| Compound | Space group | Case | Functional | Remark | Result |
|---|---|---|---|---|---|
| VW2Pd12 | I4/m | - | DFT (PBEsol) | - | computed band gap 0.00 eV |
| SnSiGe2 | Pmc21 | neutral Ge-on-Si antisite, 32-atom cell, from the pure elements | HSE06 hybrid DFT | - | defect formation energy -0.05 eV |
| LaRu2Si2N | I4/mmm | Ge substituting for Si, 25% Ge | r2SCAN meta-GGA | - | lattice constant a 4.109 Å; lattice constant c 11.63 Å; mean distance from the doped site to its nearest neighbour 1.853 Å; change in volume per atom 2.098 % |
| Zr2N2O | I4/mmm | (100) surface, 12.0 Å film | DFT (PBEsol) | - | electron affinity 2.82 eV |
| β-InSe | - | Ir atom occupying a Se lattice site (Ir_Se), 1/16 substitution | rVV10 | doubtful | substitution energy 3.38 eV |
| YHOS | P21/m | (010) surface, 5.8 Å film | DFT (PBEsol) | - | electron affinity 2.27 eV |
| L12-ordered Au3Cu | - | - | rev-vdW-DF2 | - | density of states within about 0.4 eV of the Fermi level 0.300 states/eV per atom |
| rhombohedral Ba2AuO2Br | R-3m, rhombohedral | - | DFT (PBEsol) | - | lowest optical phonon at the zone centre (negative if imaginary) 42.19 cm⁻¹ |
| tetragonal Rh5AuIn4 | P4/mmm, tetragonal | neutral Rh on the Au site (Rh_Au), 40-site supercell | r2SCAN+SOC | - | density of states within about 0.4 eV of the Fermi level 0.578 states/eV per atom |
| monoclinic BaScAsO5 | C2/c, monoclinic | neutral Ba vacancy defect (v_Ba), 32-site supercell | rVV10 | - | net spin moment of the cell 2 μB; largest spin moment on one atom 0.572 μB |
| orthorhombic CuSbTe | Pnma, orthorhombic | (100)-oriented surface, film thickness 12.8 Å | HSE06 hybrid DFT | doubtful: it includes the strain energy of another functional's geometry | surface energy 0.26 J/m2 |
| rhombohedral LiAuH2 | R-3m, rhombohedral | (10-10)-oriented surface, film thickness 9.1 Å | HSE06 hybrid DFT | - | distance between the film's outermost nuclei 8.773 Å; shortest distance between two atoms 1.622 Å |
| orthorhombic GaAl2As2Sb | Imm2, orthorhombic | (010)-oriented surface, film thickness 12.4 Å | PET-OMat-S (machine-learned potential) | - | surface energy 0.71 J/m2 |
| monoclinic Hf4S3Se4Te | Pm, monoclinic | neutral Se on the S site (Se_S) (site 3 of 3), 24-site supercell | r2SCANh | - | computed widest gap near the Fermi level 0.616 eV; computed gap between filled and empty levels 0.616 eV |
| Fe4ZnGa | C2/m | (110) surface, 10.5 Å film | BEEF-vdW | - | density of states within about 0.2 eV of the Fermi level 0.679 states/eV per atom; spin polarisation near the Fermi level -35.64 %; largest spin moment on one atom 2.675 μB |
| orthorhombic Ba2Lu2O5 | Ima2, orthorhombic | neutral Li at an interstitial site (Li_i), 36-site supercell | DSH | - | computed widest gap near the Fermi level 3.125 eV; computed gap between filled and empty levels 1.535 eV; net spin moment of the cell 1 μB; largest spin moment on one atom 0.020 μB |